r2SCAN+rVV10 gives a freestanding sheet of indium(II) telluride (2L, θ = 180°, Te-over-hollow registry) an ionization energy of 5.20 eV.

PBE+D3(BJ) gives a freestanding sheet of titanium(IV) selenide (bilayer, parallel stacking, Se over Ti) (remark: doubtful) an ionization energy of 5.99 eV.

r2SCAN+rVV10 predicts that a freestanding sheet of CdInAlS$_4$ (double layer, interlayer rotation 180°, S over a subsurface S site) has a theoretical band gap of 1.35 eV.

PBE+D3(BJ) predicts that a freestanding sheet of Ga$_2$SeS has a lattice constant a of 3.679 Å, a mean distance to the nearest neighbour of 2.410 Å and a height between the outermost atoms of 4.727 Å.

PBE+D3(BJ) gives a freestanding sheet of PtSSe (two monolayers stacked with a 180° twist, sulfur above platinum) a binding energy of the two layers of 0.510 J/m².

r2SCAN gives RuCoZnGe [F$\bar{4}$3m, cubic] (remark: doubtful: it includes the strain energy of another functional's geometry) an energy of formation of -0.10 eV/atom.

PBE gives PtAg$_4$ [R$\bar{3}$m, rhombohedral] a density of states within about 0.4 eV of the Fermi level of 0.331 states/eV per atom.

SevenNet-0+D3(BJ) (machine-learned potential) gives CuTaO$_3$ [R$\bar{3}$c, rhombohedral] a bulk modulus of 218 GPa.

r2SCAN+D3(BJ) predicts that W$_4$S$_4$Se$_3$Te [Pm, monoclinic] has a volume of 19.8 Å³/atom.

PBEsol gives In$_2$Al$_2$As$_2$BiSb [Pmm2, orthorhombic] (SL with (m, n) = (1, 1)) a volume of 29.0 Å³/atom.

LDA predicts that BaSrTiRuO6 [P4mm] (1 + 1 superlattice) (remark: doubtful) has a density of states within about 0.4 eV of the Fermi level of 0.371 states/eV per atom and a largest spin moment on one atom of 0.000 μB.

r2SCAN+D3(BJ) predicts that a sheet of GaSe (two layers, turned 180°, Se over a hollow) has an electron affinity of 3.81 eV.

LDA gives TiMoSe$_4$ [P$\bar{6}$m2, hexagonal] a theoretical band gap of 0.00 eV.

WC predicts that CdMg$_3$S$_4$ [Cm, monoclinic] has a mean electron mass of 0.22 m_e.

PBE gives ScAlIn$_2$N$_4$ [P2/c, monoclinic] (SL with (m, n) = (2, 2)) a mean electron mass of 0.20 m_e.

LDA gives RuPtNi$_2$Si$_2$Ge$_2$ [P1, triclinic] (SL with (m, n) = (2, 2)) (remark: doubtful: it includes the strain energy of another functional's geometry) an energy of formation of -0.52 eV/atom.

r2SCAN predicts that CuAu-ordered Ga$_2$AsP [P$\bar{4}$m2, tetragonal] (SL with (m, n) = (1, 1)) has an elastic Debye temperature of 391.6 K.

rVV10 gives a freestanding sheet of SnSb$_2$Te$_4$ (parallel-stacked bilayer, Te on top of Te) a lattice constant a of 4.401 Å, a mean distance to the nearest neighbour of 3.113 Å, a height between the outermost atoms of 26.43 Å and a spacing of the two layers' centres of 15.12 Å.

PBEsol+D3(BJ)+SOC predicts that MgCdHg2Te4 [Pm] (1 + 1 superlattice) has a theoretical band gap of 0.00 eV.

HSE06 predicts that an atomically thin sheet of GeBiSbTe4 (two monolayers stacked with a 180° twist, tellurium above deeper-lying tellurium) (remark: doubtful) has an electron affinity of 5.27 eV.

HSE06 gives a freestanding sheet of cobaltous iodide (remark: doubtful: this k-mesh is coarse for a metal) a work function of 5.37 eV.

EAM (force field) gives AgAu [P4/nmm, tetragonal] (SL with (m, n) = (2, 2)) a volume of 17.0 Å³/atom.

PET-OMat-S (machine-learned potential) predicts that Ni2SbAs [P-6m2] has a bulk modulus of 116 GPa.

PBE0@PBE predicts that Cd$_2$SSe [P3m1, trigonal] has a theoretical band gap of 2.31 eV.